DFT results

formula; functional; remark; Δ‡H (one step, 298 K, from separated reactants) [kJ mol⁻¹]; entropic term ΔS‡ of the one-step barrier at 298 K and 1 bar, measured from separated reactants [J/(mol K)]
gas-phase reaction SbMe3 + HF → SbMe2F + CH4; PBE0-D3(BJ); "not checked against measurements; the barrier from the reactants' complex may be much higher"; 118.3; -135